Computed values

Calculations on RaSr2Bi2 (P-3m1) with r2SCAN+rVV10 shifted to the HSE06 gap yield a refractive index at 589 nm (across c) of 3.74 and a refractive index at 589 nm (along c) of 4.42.
With r2SCAN shifted to the HSE06 gap, we obtain for Cu$_2$WO$_4$ (P$\bar{1}$) a refractive index at 589 nm (at 52° from b) of 2.59, a refractive index at 589 nm (at 38° from a) of 2.73 and a refractive index at 589 nm (at 38° from c) of 2.81.